DFT results

r2SCAN run on Rb2Pd3S4 in Fddd, (010) surface, 10.7 Å film finished: γ_surf = 0.87 J/m²
LDA run on ordered In₀.₆Al₀.₄As₀.₂Sb₀.₈ in C2, neutral In monovacancy (VIn) (next to 4 Sb), 30-atom cell finished: theoretical HOMO-LUMO gap = 0.000 eV
GAM run on (010)-oriented BaRu₂Ge₂ surface in Fddd, 7.9 Å film finished: N(E) within ~0.2 eV of EF = 0.770 states/eV per atom
OFR2 run on Ta₃TiMo₂Pt₂ in I4mm finished: N(E) within ~0.4 eV of EF = 0.763 states/eV per atom